Within r2SCAN + spin-orbit coupling, AgS2IO8 [C2/m, #12] is found to have a SOC-corrected r2SCAN band gap of 1.77 eV.
Within r2SCAN+U, TiF3 [Cmmm, #65] is found to have a distance to the convex hull of 19 meV per atom and a ρ_calc of 2.83 g/cm³. Measurements on TiF3 (hexagonal, R-3c) find a density of 2.98 g/cm³ (298 K).
Within DFT (r2SCAN), Sr2Cu2ZnAl [Ibam] is found to have an interband imaginary permittivity ε″ at 0.5 eV of 65, an interband imaginary permittivity ε″ at 0.75 eV of 30, an interband imaginary permittivity ε″ at 1 eV of 29, an interband imaginary permittivity ε″ at 1.25 eV of 23, an interband imaginary permittivity ε″ at 1.5 eV of 24 and an interband imaginary permittivity ε″ at 2 eV of 11.
Ca8Ba [I4/mmm, #139] was studied in DFT (r2SCAN), where its avg. Bader charge (Ba) equals 0.59 e.
IrFe6Ge [P4/mmm, #123] was studied in DFT (r2SCAN), where its Js equals 2.02 T and its DOS spin polarization at EF equals -37 %.
Within r2SCAN+U, RbPuF4 [Pnma] is found to have a formation enthalpy of -3.81 eV per atom.
Within DFT (r2SCAN), SrSi [Immm, #71] is found to have a smallest silicon–silicon separation d_min of 2.39 angstrom and a closest Sr–Si contact distance of 3.22 angstrom.
FeZrBC [P4/nmm, #129] was studied in DFT (r2SCAN), where its boron electric field gradient (Vzz) equals -1.31 ×10²¹ V/m², its B-site field-gradient asymmetry parameter equals 0.00, its size of the B NMR quadrupolar coupling CQ equals 1.28 MHz, its highest pure quadrupole resonance frequency of boron equals 0.641 MHz, its carbon electric field gradient (Vzz) equals -1.72 ×10²¹ V/m² and its C-site field-gradient asymmetry parameter equals 0.00.
Within DFT (r2SCAN), Ga6CoLa2 [Fm-3m, #225] is found to have a mean atomic volume of 19.5 A^3/atom.
Within DFT (r2SCAN), GdAg2Si2 [I4/mmm] is found to have an interband imaginary permittivity ε″ at 0.5 eV of 15, an interband imaginary permittivity ε″ at 0.75 eV of 41, an interband imaginary permittivity ε″ at 1 eV of 33, an interband imaginary permittivity ε″ at 1.25 eV of 19, an interband imaginary permittivity ε″ at 1.5 eV of 17 and an interband imaginary permittivity ε″ at 2 eV of 17.
SrZnGe [P-6m2] was studied in DFT (r2SCAN), where its closest Zn–Ge contact distance equals 2.48 angstrom and its closest Sr–Zn contact distance equals 3.39 angstrom.
Within DFT (r2SCAN), In3Pt2PdY3 [P-62m, #189] is found to have a real part of the dielectric function at 633 nm of 3.9 and an imaginary part of the dielectric function at 633 nm of 17.
C13H20BrNO4 [P-1, #2] was studied in r2SCAN+rVV10 shifted to the HSE06 gap, where its direct absorption edge (α = 1 μm⁻¹) equals 4.96 eV, its calculated optical absorption onset relative to Eg equals 0.16 eV, its direct absorption edge (α = 10 μm⁻¹) equals 5.14 eV, its linear absorption coefficient (direct transitions, 589 nm) equals 0.00 per μm and its ideal solar cell efficiency for a 0.5 μm thick absorber with direct absorption only equals 0.0 %.
Pd9ZrCa2 [P4/mmm, #123] was studied in DFT (r2SCAN), where its DOS at the Fermi level equals 0.51 per eV per atom.
Y8CP3S3 [R-3m] was studied in DFT (r2SCAN), where its unscreened intraband plasma energy equals 3.30 eV, its lowest plasmon energy equals 16.63 eV, its total solar absorptance of an opaque surface equals 61 %, its light transmittance τv of a 10 nm layer equals 65 %, its width of the hyperbolic region equals 0.00 eV and its absorptive part ε2 of the interband dielectric function averaged from 800 to 2500 nm equals 10.
Within DFT (r2SCAN), Ag3MgBa2 [Fmmm, #69] is found to have an interband imaginary permittivity ε″ at 3 eV of 3.5 and an interband imaginary permittivity ε″ at 5 eV of 3.1.
Within r2SCAN+rVV10, HgTl2K2Br6 [C2/m, #12] is found to have a me* of 1.40 m0.
Within DFT (r2SCAN), Ag3Ca6N [P2_1/c, #14] is found to have a DOS at the Fermi level of 0.46 per eV per atom.
ZnThAsN [R-3m, #166] was studied in DFT (r2SCAN), where its 4s orbital population per As atom (occupied states) equals 1.7, its mean energy of the filled arsenic 4s states measured from the valence band edge equals -10.94 eV, its 4p orbital population per As atom (occupied states) equals 4.4, its mean energy of the filled arsenic 4p states measured from the valence band edge equals -2.72 eV, its 2p orbital population per N atom (occupied states) equals 3.9 and its mean energy of the filled nitrogen 2p states measured from the valence band edge equals -2.67 eV.
K4Ti2(O2)2F8·H2O [C2/c, #15] was studied in DFT (r2SCAN), where its formation enthalpy equals -2.65 eV per atom.
Within DFT (r2SCAN), MgIr6Ga5 [Cmmm] is found to have a Bader volume averaged over Mg sites of 4.6 Å^3, a Bader volume averaged over Ir sites of 18.8 Å^3 and a Bader volume averaged over Ga sites of 9.8 Å^3.
Within r2SCAN+U, MoCaF6 [R-3, #148] is found to have an effective mass of holes in the a–b plane of 27 m0 and a hole effective mass along c of 13 m0.
Within DFT (r2SCAN), PdVHf2 [P4/mmm, #123] is found to have a DOS at the Fermi level of 0.83 per eV per atom.
Ni15RhAl4 [P4/mmm] was studied in DFT (r2SCAN), where its on-site magnetic moment m_Rh equals 0.91 μB.